Simulation summary

Q: What does rev-vdW-DF2 give for cyclo[C(C(CH$_3$)$_2$)CHCHC(CH$_3$)(O)CHCH](ads) + O(ads) → cyclo[C(C(CH$_2$)(CH$_3$))CHCHC(CH$_3$)(O)CHCH](ads) + OH(ads) on Ru(10$\bar{1}$1) (remark: this method missed its lab check)?
A: The ΔE‡ from the separately adsorbed reactants is 1.30 eV.

Task: estimate the rev-vdW-DF2 result for the reaction NH3* + O* → NH2* + OH* on Ir(211) (remark: this method missed its lab check; the barrier may be too low, as DFT didn't follow the whole path).
Answer: ΔE‡ from the separately adsorbed reactants 0.82 eV

Q: What does RPBE//rev-vdW-DF2 give for the reaction Mo((CH3)3CN)* + O* → Mo(CH3C(CH2)(CH3)N)* + OH* on Mo(110) (remark: a bond is so stretched that an adsorbate may be little more than its pieces; a ligand is bound by another atom than usual; the barrier may be far too high, as the path may not begin at the reactant's lowest pose)?
A: The ΔE‡ from the separately adsorbed reactants is 2.09 eV.

Task: estimate the rev-vdW-DF2 result for cyclo[CH(O)CHCH$_2$CHCHCH](ads) + O(ads) → cyclo[CCH(O)CHCHCHCH$_2$](ads) + OH(ads) on Rh(211) (remark: this method missed its lab check).
Answer: ΔE‡ from the separately adsorbed reactants 1.07 eV

Task: estimate the r2SCAN+rVV10//rev-vdW-DF2 result for the surface reaction NH$_3$_ads + O_ads → NH$_2$_ads + OH_ads on Si-terminated tetragonal MoSi$_2$(112) (remark: the same calculation in rev-vdW-DF2 missed its lab check; the surface itself rearranges; the barrier may be too low, as DFT didn't follow the whole path; a lower minimum lies just before the saddle).
Answer: ΔE‡ from the separately adsorbed reactants 0.20 eV